DFT results

Compound & Case & Theory & Nearest surface Cu distance from adsorbate O [angstrom] & Nearest surface Cu distance from adsorbate N [angstrom] & Longest intra-adsorbate C-C bond length [angstrom] & Length of the C–O bond in the adsorbed state [angstrom] & Length of the C–N bond in the adsorbed state [angstrom] \\
\hline
dmap adsorbed on Cu(111) & dmap: 1-dimethylamino-2-propoxide & rev-vdW-DF2 & 2.01 & 2.29 & 1.53 & 1.43 & 1.48 \\